Computed values

DFT-r2SCAN predicts that NbRhCu4 [F-43m] has a volume of 13 Å³/atom.